- Al4BiSb3 in No. 107: HSE06+D3(BJ) density of states N(E) averaged over approximately EF ± 0.2 eV 0.130 states/eV per atom
- Hf3S3Se2Te in No. 156, biaxially strained by +0.75% in the (0001) plane: rVV10 density of states N(E) averaged over approximately EF ± 0.2 eV 0.205 states/eV per atom, total energy per atom referenced to zero strain 1.018 meV per atom, average in-plane normal stress (+ tensile, − compressive) 0.952 GPa
- hcp Hf: TPSS density of states N(E) averaged over approximately EF ± 0.2 eV 0.785 states/eV per atom, average electron speed at the Fermi level 4.021 10⁵ m/s, orientationally averaged unscreened plasma frequency 4.221 eV, intraband plasma energy for polarisation parallel to the basal plane 4.131 eV, unscreened plasma frequency along c 4.394 eV, (ρλ)_avg over directions 13.71 10⁻¹⁶ Ω m²
- Si2GeSn in No. 156, external pressure of 0.5 GPa: r2SCAN meta-GGA density of states N(E) averaged over approximately EF ± 0.2 eV 0.076 states/eV per atom
- AuCu3In2 in No. 38: r2SCAN meta-GGA density of states N(E) averaged over approximately EF ± 0.2 eV 0.218 states/eV per atom, orientationally averaged unscreened plasma frequency 7.751 eV, (ρλ)_avg over directions 10.44 10⁻¹⁶ Ω m²
- Zn2GaAl2 in No. 10, using the Mg2GaAl2 cell parameters: DFT (PBEsol) density of states N(E) averaged over approximately EF ± 0.2 eV 0.402 states/eV per atom, orientationally averaged unscreened plasma frequency 10.37 eV, (ρλ)_avg over directions 6.525 10⁻¹⁶ Ω m²
- vulcanite CuTe in Pmmn, +1.5% biaxial strain in the (001) plane: HSE12s+SOC (remark: doubtful) density of states N(E) averaged over approximately EF ± 0.2 eV 0.299 states/eV per atom, average electron speed at the Fermi level 8.108 10⁵ m/s
- IrNi3 in Pm-3m: r2SCAN meta-GGA density of states N(E) averaged over approximately EF ± 0.2 eV 1.600 states/eV per atom, orientationally averaged unscreened plasma frequency 6.761 eV, (ρλ)_avg over directions 4.361 10⁻¹⁶ Ω m²
- Pt3B2 in No. 167: vdW-DF-C09 density of states N(E) averaged over approximately EF ± 0.2 eV 0.142 states/eV per atom
- VNi5 in No. 12, +1.5% strain along [001], no Poisson relaxation: DFT-LDA density of states N(E) averaged over approximately EF ± 0.2 eV 1.053 states/eV per atom
- Hf3TiGe2 in No. 42: HSE06 hybrid DFT density of states N(E) averaged over approximately EF ± 0.2 eV 0.356 states/eV per atom
- ZrGa2Si in P4/mmm: DFT-LDA density of states N(E) averaged over approximately EF ± 0.2 eV 0.515 states/eV per atom